DFT results

LuAlSi2 in P-3m1 was studied in MS2, where its computed E_gap equals 0.00 eV.

Cs1 La1 Se1 Te1 in R3m, rhombohedral was studied in PBE0, where its computed E_gap equals 3.08 eV.